vdW-DF-cx run on cubic TiIrCoCu (F-43m, no. 216) finished: formation energy = -0.31 eV atom⁻¹